Simulation summary

Lu₁.₅La₀.₅O₃ (Ia3̄, cubic), chemically disordered alloy by HSE06 hybrid DFT -> theoretical energy gap 5.08 eV
LaRh₀.₅Sc₀.₅O₃ (Pnma, orthorhombic), chemically disordered alloy by HSE06 hybrid DFT -> theoretical energy gap 2.89 eV